{"formula": "triclinic Li₂MgHfNb₂W₃O₁₈", "sg": "P1", "xc": "r²SCAN", "ΔE_f [eV atom⁻¹]": -2.7}
{"formula": "ThFeCoSi2", "sg": "I-4m2", "xc": "GGA-PBEsol", "ΔE_f [eV atom⁻¹]": -0.8}
{"formula": "Ba2InTaO6", "sg": "Fm-3m", "xc": "HSE", "ΔE_f [eV atom⁻¹]": -2.8}
{"formula": "trigonal Li₂Ti₄C₅", "sg": "P3̄m1", "xc": "GGA-PBEsol", "ΔE_f [eV atom⁻¹]": -0.4}
{"formula": "triclinic Be₆TiGe₂O₁₂", "sg": "P1̄", "xc": "r²SCAN", "ΔE_f [eV atom⁻¹]": -2.7}
{"formula": "orthorhombic ordered Zr₀.₅Ti₀.₅", "sg": "Pmma", "xc": "GGA-PBEsol", "ΔE_f [eV atom⁻¹]": 0.0}
{"formula": "rhombohedral SiAs₃", "sg": "R3̄m", "xc": "r²SCAN", "ΔE_f [eV atom⁻¹]": 0.0}
{"formula": "Zn2Be11S12", "sg": "C2", "xc": "r²SCAN", "ΔE_f [eV atom⁻¹]": -1.1}